Computed values

* In2Si2P3Br3, 2D slab: mTASK (remark: doubtful) electron affinity 3.3 eV
* ScGeBiTe4, 2D slab, +1% equibiaxial in-plane strain: mTASK (remark: doubtful) electron affinity 4.8 eV